| Crystal | Symmetry | Case | Functional | Remark | Result |
|---|---|---|---|---|---|
| O vacancy near the interface of Hf$_{0.5}$Zr$_{0.5}$O$_2$/SiO$_2$ on Si(001) | - | 4.6 Å into the amorphous Hf0.5Zr0.5O2 from interface 2, the first interface of SiO2 with Hf0.5Zr0.5O2, at a site bonded to 2 Hf + 1 Zr | HSE06 hybrid DFT | one site in one model; one charge is only metastable; the glass itself may hold the carrier; not converged with the cell's size; a lower structure may be missing; this method missed its lab check | defect level (+2/+1) above E$_V$ of silicon 1.32 eV; energy from the +2/+1 defect level up to the conduction band minimum of silicon -0.19 eV; (+2/+1) charge transition level above the VBM of amorphous SiO$_2$ 4.79 eV; separation between the amorphous SiO$_2$ conduction-band edge and the +2/+1 trap level, E$_C$ − E$_t$ 2.68 eV; (+2/+1) charge transition level above the VBM of amorphous Hf$_{0.5}$Zr$_{0.5}$O$_2$ 4.49 eV; separation between the amorphous Hf$_{0.5}$Zr$_{0.5}$O$_2$ conduction-band edge and the +2/+1 trap level, E$_C$ − E$_t$ 0.82 eV |
| SiO$_2$ on (1$\bar{1}$00) 4H-SiC | - | Si atom (bonded to 3 C at 1.85 to 1.92 Å; 1.9 Å from the defect's centre; 5.6 Å into the 4H-SiC from the interface) at a C vacancy (charge 0; 5.6 Å into the 4H-SiC from the interface) in a stack | PBEsol ΔSCF on HSE06 geometries | atoms' shifts narrowly missed their lab check; one small model of the interface; the frozen core made Si's shifts 12% too large in test molecules | E$_B$(Si 2p) − ⟨E$_B$⟩(Si 2p inside defect-free 4H-SiC) -0.51 eV; Si 2p initial-state shift with respect to the average binding energy in the interior of the 4H-SiC without the defect 0.04 eV; final-state term of ΔBE(Si 2p) vs. avg. BE inside defect-free 4H-SiC -0.55 eV |
| added fluorine atom in amorphous W$_4$N | - | one model cell, bottleneck saddle of the easiest infinite path, saddle neighbours W 2.03/2.11/2.12/2.58 Å, ZPE not included | RPBE on rescaled r²SCAN geometries | not checked against measurements; a cell of the glass isn't fully settled; the settled glass's own saddles weren't calculated, which makes the barrier unsure; for H in metallic glasses such barriers are mostly above the measured ones; a learned potential made the glass | overall activation barrier per atom for permeation from F$_2$ in the gas phase 0.44 eV; activation energy for diffusion 2.40 eV |
| surface reaction SiH$_2$I$_2$(ads) → SiHI$_2$(ads) + H(ads) on Co/Si-terminated CoSi(100) initially covered with CO at 3.4 per nm² | - | A = 1.17 nm² | harmonic transition-state theory on optB88-vdW//rev-vdW-DF2 | the same calculation in rev-vdW-DF2 missed its lab check on clean surfaces' barriers | lg(k$_{rev}$/s⁻¹) at 300 °C, site-normalised, unit coverages 11.2; log10 of the reactive sticking coefficient at 300 °C, neglecting site blocking by the layer 0.0 |
| the reaction SiH2Cl2* → SiHCl2* + H* on Si-terminated CoSi2(111) precovered with 0.7 iPr-dad per nm² | - | 1.49 nm² cell, iPr-dad: 1,4-diisopropyl-1,4-diazabutadiene | r²SCAN+rVV10//rev-vdW-DF2 | the same calculation in rev-vdW-DF2 missed its lab check on clean surfaces' barriers; the saddle is mainly another motion than the bond's breaking | E$_{TS}$ − E$_{IS}$, with the adsorbed reactant as initial state 0.24 eV; reverse barrier referenced to the products adsorbed separately 1.71 eV; transition-state level on the energy profile, with the gas-phase reactant as zero -0.20 eV |
| diamond cubic Si | Fd-3m | Bi on Si's site next to C on Si's site, net spin 1 μB at charge 0 and 0 μB at charge -1 | r2SCAN meta-GGA | such values missed their lab check | emission bandwidth at 0 K for hole capture by a center of charge -1 0.14 eV |
| (1,3-cyclohexadiene)(methylcyclopentadienyl)iridium adsorbed on bare Ir(111) | - | undissociated, 0.98 molecules/nm² | r²SCAN+rVV10 | partly dissociated, with a bond stretched by over 18% | adsorbate charge state from Bader charge analysis (net charge, electron gain negative) 0.10 e; work function change upon adsorption -1.74 eV |
| interstitial H near the interface of non-crystalline Al$_2$O$_3$ on β-Ga$_2$O$_3$($\bar{2}$01) | - | 4.7 Å into the amorphous Al2O3 from interface 1, bonded to 1 O at charge +1, bonded to 2 Al at charge -1, Fermi level at the VBM of β-Ga2O3, against H2 molecules | HISS | one site in one model; its depth differs with its charge; not checked against measurements | ΔE$_f$, charge state +1 -4.71 eV |
| gaseous Mo(C6H6)2 | - | name: bis(benzene)molybdenum | G0W0@ωB97X-D3(BJ)//ωB97X-D3(BJ) | not checked against measurements | ionisation energy of occupied level 1, counted from the highest, degenerate levels grouped 5.2 eV; ionisation energy of occupied level 2, counted from the highest, degenerate levels grouped 6.3 eV; ionisation energy of occupied level 3, counted from the highest, degenerate levels grouped 9.6 eV; ionisation energy of occupied level 4, counted from the highest, degenerate levels grouped 10.1 eV; ionisation energy of occupied level 5, counted from the highest, degenerate levels grouped 11.8 eV; ionisation energy of occupied level 6, counted from the highest, degenerate levels grouped 12.1 eV |
| amorphous Ga-Zn oxide (Ga:Zn = 2:1) | - | O atom (neighbours Ga at 1.87 Å (which has 4 O), Ga at 1.87 Å (4 O), Ga at 2.07 Å (3 O); 3.14 Å from the defect) at an O vacancy (charge 0; the missing O was bonded to 3 Ga; nearest metals Ga at 1.4 Å, Ga at 1.5 Å, Ga at 2.8 Å, Ga at 3.4 Å and Ga at 3.6 Å) | LAK on r²SCAN geometries | such values missed their lab check; a learned potential made the glass; includes a lasting rearrangement of the glass | C_Q (e²qQ/h) of ¹⁷O 5.58 MHz; asymmetry η$_Q$ of the quadrupole coupling tensor 0.42 |
| layered hexagonal phase of ZnS with a calcium cation fraction of 25%, constrained to stay flat | - | σ = 0, single SQS configuration, Zn$_{36}$Ca$_{12}$S$_{48}$ | r²SCAN+rVV10 | not checked against measurements | energy above the wurtzite phase 200.4 meV per formula unit |
| *MoOF$_4$ → *MoF$_4$ + *O on CO*-precovered Mo(110), 10.7 CO* nm⁻² | - | A = 1.12 nm² | optB88-vdW//rev-vdW-DF2 | the same calculation in rev-vdW-DF2 missed its lab check on clean surfaces' barriers; the barrier may be far too high, as the path may not begin at the reactant's lowest pose; the saddle has no imaginary mode on a rigid slab; any barrier to entering the layer is left out | transition-state level on the energy profile, with the gas-phase reactant as zero -0.38 eV |
| otherwise clean InN(10-10) | - | reaction In(CH3)2* → InCH3* + CH3* (decomposition of an adsorbed fragment; the group's CH3 moves to a surface In atom that is three or more bonds from its site, and its In atom bonds to a surface N atom that is two bonds from its site) at two bonded surface atoms (In-H and N-In(CH3)2), 1.61 nm² cell | r²SCAN+rVV10 | the initial surface has a lower form; the surface rearranged as it relaxed | ZPE contribution to the reaction energy ΔE -0.01 eV |
| polar orthorhombic HfO$_2$ whose cation sites are 12.5% Y and 6.25% Ge, with 3.12% of the O sites vacant to compensate | - | at zero stress, single quasirandom Hf$_{26}$Y$_4$Ge$_2$O$_{62}$ supercell without domain walls, tensor axes: 1 long axis, 3 along P (P = 0 in fluorite) | DFT-LDA | not checked against measurements | elastic modulus C11 354 GPa; elastic modulus C22 383 GPa; elastic modulus C33 352 GPa; elastic modulus C23 125 GPa; elastic modulus C13 104 GPa; elastic modulus C12 141 GPa |
| amorphous phase of In-Ga-Zn-O with 10:1:1 cation stoichiometry | - | Zn atom (bonded to 4 O; 3.67 Å from the defect) at an O vacancy holding one H (charge +1; as H on metal; the missing O was bonded to 2 In and 1 Ga; nearest metals Ga at 2.0 Å, In at 2.3 Å, In at 2.7 Å, Zn at 3.7 Å and Ga at 3.8 Å) | HSE06 on r²SCAN geometries | such values missed their lab check; a learned potential made the glass | C_Q(⁶⁷Zn) -26.9 MHz |
| Bi$_3$SbTe$_6$ | R$\bar{3}$m, #166 | Si at an interstitial site (Si$_\text{i}$), ordered phase of the alloy, optimal growth conditions for incorporation, Si chemical potential -0.1 eV relative to its elemental reference | r²SCAN+rVV10 with HSE06 band edges + a hydrogenic model with r²SCAN's band mass | a lower state may be missing; not checked against measurements | E$_{form}$ at the VBM (q = +1) 1.71 eV; E$_{form}$ at the VBM (q = 0) 2.40 eV |
| In substituting for Hf near the a-HfO$_2$/a-In$_2$O$_3$ interface | - | d = 5.4 Å from interface 1 into a-HfO$_2$, local coordination 7 × O | TASK | one site in one model; shallow levels aren't counted; includes a wider rearrangement of the stack | energetically favored charge state with the Fermi level at the top of the valence band of amorphous In$_2$O$_3$ 1 e; stable defect charge for the Fermi level at the bottom of the conduction band of amorphous In$_2$O$_3$ -1 e |
| amorphous Ga-Zn-O with Ga:Zn = 1:2 | - | 10 O atoms (those within 4 Å of the defect) at interstitial H (charge -1; as H on metal; nearest metals Zn at 1.6 Å, Ga at 2.9 Å, Zn at 3.0 Å, Zn at 3.2 Å and Ga at 3.4 Å) | r2SCAN meta-GGA | not checked against measurements; a learned potential made the glass; usually not the lowest form at this charge; without the cell's charged background, about 0.2 eV higher per unit of positive charge | average initial-state O 1s core-level binding energy shift relative to the same atoms in the defect-free structure -0.20 eV |
| Ru(CH$_2$CHCHCH$_2$)(CO)$_3$* → Ru(CH$_2$CHCHCH)(CO)$_3$* + H* on Ru(0001) precovered with 10.1 H/nm² | - | A = 1.59 nm² | optB88-vdW//rev-vdW-DF2 | the same calculation in rev-vdW-DF2 missed its lab check on clean surfaces' barriers; a ligand is bound by another atom than usual; the search may have missed a lower arrangement of the layer | E$_{TS}$ − E$_{IS}$, with the adsorbed reactant as initial state 0.67 eV |
| SiC (silicon carbide) | P6$_3$mc, #186 | C vacancy at the C-core 90° Shockley partial in the basal plane, 4H polytype, Burgers vector 1/3⟨1-100⟩, line along ⟨11-20⟩, glide plane (0001), core structure: glide set, with the single-period reconstruction, one defect per 12.3 Å of line | HSE06 on r²SCAN geometries | not checked against measurements | equilibrium charge state q at the dislocation core for E$_F$ = E$_{VBM}$ + E$_g$/2 0.00 e; lowest-formation-energy charge state in the bulk crystal, E$_F$ at midgap 2 e; ε(+2/0) − E$_{VBM}$,bulk at the core 0.65 eV; ε(+2/+1) − E$_{VBM}$ in the bulk 1.67 eV; ε(+1/0) − E$_{VBM}$ in the bulk 1.73 eV; ε(0/-1) − E$_{VBM}$ in the bulk 2.73 eV |
| gas-phase reaction Mo(CO)5 + SiH(OSiH3)3 → MoH(Si(OSiH3)3)(CO)5 | - | second reactant: a molecular model of a hydride; surface modeled: silica | PBE0-D3(BJ)//ωB97X-D3(BJ) | not checked against measurements; the saddle lies below the product; a lower saddle may exist; part of the path wasn't followed, so the barrier may be higher | enthalpy of activation at 298 K measured from the separated reactants along the singlet path -83.6 kJ/mol |
| amorphous phase of In-Ga-Zn-O with 5:1:6 cation stoichiometry | - | In atom (neighbours O at 2.13, 2.13, 2.14, 2.15 and 2.22 Å; nearest metal Ga at 3.10 Å; 2.49 Å from the defect) at an O vacancy with one H 4.0 Å away (charge 0; as H on metal; the missing O was bonded to 4 Zn; the metals nearest to the vacant site are Zn at 1.7 Å, Zn at 1.9 Å, Zn at 2.0 Å, In at 2.5 Å and Zn at 3.2 Å) | r2SCAN meta-GGA | not checked against measurements; a learned potential made the glass; it may ionize in a larger cell; this method's Ga and In couplings were 30 to 70% too small in two measured radicals; the isotropic part lacks core polarization; this form is never the stable one in HSE06 | A$_{iso}$(¹¹⁵In) 148 MHz; principal value of A(¹¹⁵In) with the smallest magnitude 143 MHz; A$_{mid}$(¹¹⁵In) (hyperfine principal value of intermediate magnitude) 144 MHz; largest-magnitude eigenvalue of the In-115 hyperfine matrix 157 MHz |
| W(110) with 7.1 Cl atoms per nm² coadsorbed with a pre-existing (2×1) half monolayer of O in three-fold hollow sites | - | reaction 1/2 Cl2(g) → Cl(surface), cell area 1.13 nm² | RPBE//r²SCAN+rVV10 | r2SCAN+rVV10 missed its lab check; a rebuilt layer, which a real surface needn't reach | cumulative average reaction energy up to this coverage, starting from zero -1.29 eV; mean reaction energy between 3.5 nm⁻² and this coverage -0.78 eV |
| antipolar orthorhombic (Pbca) ZrO2 with Ga on 3.12% of the cation sites and V on 3.12% of the cation sites | - | stress-free, one quasi-random Zr30GaVO64 cell | HSE06 on r²SCAN+rVV10 geometries | not checked against measurements | energy referenced to the polar Pca21 structure 15.2 meV per formula unit |
| hydroxylated α-Al$_2$O$_3$(0001) slab carrying 15.3 bridging OH groups per square nanometer of surface | - | Si atom (in SiH2; bonded to 2 H, and to 2 O of the surface) of the adsorbed product of the step O-H* + O-SiH3* → (O)2SiH2* + H2 (earlier: SiH3(NiPr2) binds at O-H and loses NiPr2 as HNiPr2), coverage 0.73 × 10¹⁴ cm⁻² | r²SCAN on r²SCAN+rVV10 geometries | the product may have lower forms | Si Bader charge (ground state) 2.96 e; atoms-in-molecules (AIM) charge on Si with the core vacancy present and its charge counted 2.65 e; adsorbate Bader electron gain in the core-hole state (overstates charge transfer) 0.50 |
| amorphous In-Ga oxide (In:Ga = 1:5) | - | O atom (bonded to 2 In and 2 Ga; 3.35 Å from the defect) at interstitial H (charge -1; as a hydroxyl; nearest metals Ga at 2.6 Å, Ga at 2.6 Å, Ga at 2.8 Å, Ga at 2.8 Å and In at 3.0 Å) | LAK on r²SCAN geometries | such values missed their lab check; a learned potential made the glass; the structure isn't a minimum in HSE06; metals trap two of the electrons, and in HSE06 such forms are almost never as stable as charge +1; includes a lasting rearrangement of the glass | C_Q (e²qQ/h) of ¹⁷O 2.21 MHz |
| monoclinic hafnia | P2$_1$/c, #14 | Ba–vacancy defect pair (BaHf–VO), charge +1, spin 1/2, on the O site with 3 Hf at a mean 2.08 Å, about C1 symmetry, nucleus: Hf with 7 O at 2.05 to 2.19 Å, 2.07 Å from the atom with the most spin | HSE06 hybrid DFT | this charge is never the stable one; the isotropic part lacks core polarization | A$_{iso}$(¹⁷⁷Hf) -25.5 MHz; axial part (A∥ − A$_{iso}$)/2 of the ¹⁷⁷Hf hyperfine tensor 0.66 MHz |
| 2×1-reconstructed Ge(100) with OH and H sharing each dimer and no alternation of the OH side along the row | - | reaction O-H* + AlMe2(OiPr) → O-AlMe(OiPr)* + CH4 (first ligand exchange), surface supercell of 1.28 nm² | r²SCAN+rVV10 | - | formed Al-O bond length in the final state (FS) 1.70 angstrom |
| [Cu(C$_9$H$_6$NO)(H$_2$O)] in aqueous solution | - | distorted T-shaped, singlet, ligand bound by 1 phenolic O and 1 ring N; ligand, in any protonation state: 8-hydroxyquinolinate | ωB97M-V/SMD//B3LYP-D4 with no outer waters | - | IAO-derived charge on the copper atom 0.72 e; intrinsic atomic orbital charge on the 8-hydroxyquinolinate ligand -0.82 e; q$_{IAO}$(H2O ligand) 0.10 e; intrinsic atomic orbital (IAO) charge of the most positive hydrogen 0.441 e |
| amorphous SiO2 with 4.1 OH per nm² | - | etch step (*O)3SiF + ClF3(g) → (*O)2SiF2 + *OClF2 (ClF3 breaking the Si-O back bond), at the Si that starts bonded to F at 1.59, O at 1.60, O at 1.61 and O at 1.63 Å, whose 1.63 Å bond breaks, 1.45 nm² cell | HSE06-D3(BJ)//r²SCAN+rVV10 | not checked against measurements; one patch of a glass that a learned potential made; one site of one small amorphous model; the reference surface relaxed to a lower form; the surface is metastable, as it has a lower form | reaction energy from separated reactants to product at the most favorable site found -2.12 eV |
| gas-phase dissociative ionization e⁻ + YEt2(OH) → YEt(OH) + C2H5⁺ + 2 e⁻ | - | - | PBE0-D3(BJ)//ωB97X-D3(BJ) | not checked against measurements | thermodynamic threshold (T = 0 K) 10.72 eV |
| single platinum adatom at an A-type step, with its square microfacet, on Mg(0001) | - | - | r²SCAN+rVV10 | the adatom is metastable, as it's lower once it enters or rearranges the surface | energy change on moving from the terrace to the foot of the step -1.199 eV |